Crystal; Space group; Theory; Calculated E_gap [eV]
AgAl5; No. 10; DFT-r2SCAN; 0.00